Simulation summary

Task: estimate the r2SCAN result for HfSiO4 (F-43m) (+1.2% uniaxial strain along [110]).
Answer: strain energy per atom 0.700 meV atom⁻¹ and uniaxial tensile stress (negative in compression) 0.819 GPa